Q: What does DFT-r2SCAN give for the (11-20) surface of Lu2ZnGa2O7 (P63mc)?
A: The surface energy is 1.19 J/m².

Q: What does r2SCAN+rVV10 give for the (102) surface of RuOsTe4 (P21212)?
A: The surface energy is 1.06 J/m².

Q: What does r2SCAN+rVV10 give for the (111) surface of MgPt3 (Pm-3m, #221)?
A: The surface energy is 1.94 J/m².

Q: What does DFT-r2SCAN give for the (0001) surface of BaYS2 (R-3m, #166)?
A: The surface energy is 0.85 J/m².

Q: What does DFT-r2SCAN give for the (110) surface of bcc Hf (remark: perhaps lowered by a distortion)?
A: The surface energy is 1.81 J/m².

Q: What does r2SCAN+rVV10 give for the (001) surface of NaLa2Sb2Se2I (P4/nmm, #129)?
A: The surface energy is 0.20 J/m².

Task: estimate the DFT-r2SCAN result for the (110) surface of Cr3Be3C (Fd-3m, #227).
Answer: surface energy 2.77 J/m²

Q: What does DFT-r2SCAN give for the (211) surface of TiGe2O6 (P42/mnm, #136)?
A: The surface energy is 1.03 J/m².

Q: What does DFT-r2SCAN give for the (111) surface of russellite Bi2WO6?
A: The surface energy is 0.67 J/m².

Task: estimate the r2SCAN+rVV10 result for the (100) surface of LiCd8Be6AlTe16 (P-4, #81).
Answer: surface energy 0.47 J/m²

Q: What does DFT-r2SCAN give for the (101) surface of ZrAsP (Pnma)?
A: The surface energy is 1.16 J/m².

Q: What does DFT-PBEsol give for the (105) surface of MoC (Immm, #71)?
A: The surface energy is 2.82 J/m².

Task: estimate the DFT-r2SCAN result for the (001) surface of LiCa7Cu8O16 (Cm, #8).
Answer: surface energy 1.22 J/m²

Q: What does DFT-r2SCAN give for the (101) surface of AgBiCu15Ga8Al7Te32 (P-4)?
A: The surface energy is 0.36 J/m².

Task: estimate the r2SCAN+rVV10 result for the (201) surface of CsThCuPo3 (Pnma, #62).
Answer: surface energy 0.31 J/m²

Task: estimate the DFT-r2SCAN result for the (001) surface of NaSr2Co8Be3Si5 (P4/mmm, #123) (nonmagnetic calculation).
Answer: surface energy 0.24 J/m²

Q: What does r2SCAN+rVV10 give for the (401) surface of CdBe3S4 (P21)?
A: The surface energy is 0.68 J/m².

Q: What does DFT-r2SCAN give for the (311) surface of Au2HfAl (Fm-3m, #225)?
A: The surface energy is 1.39 J/m².

Task: estimate the DFT-r2SCAN result for the (0001) surface of AlTi6O3 (P63/mmc, #194).
Answer: surface energy 1.87 J/m²

Task: estimate the DFT-r2SCAN result for the (101) surface of Cd15PbGe8Si8P32 (P1, #1) (remark: may be polar).
Answer: surface energy 0.72 J/m²

Task: estimate the r2SCAN+rVV10 result for the (213) surface of Be2GeTe4 (I-4, #82).
Answer: surface energy 0.56 J/m²

Task: estimate the DFT-r2SCAN result for the (111) surface of Lu2Sn2O7 (Fd-3m, #227).
Answer: surface energy 1.30 J/m²

Task: estimate the r2SCAN+rVV10 result for the (011) surface of SrZnO2 (Pnma, #62).
Answer: surface energy 1.40 J/m²

Task: estimate the DFT-r2SCAN result for the (10-11) surface of Ra3SnO (P63/mmc) (remark: may be polar).
Answer: surface energy 0.43 J/m²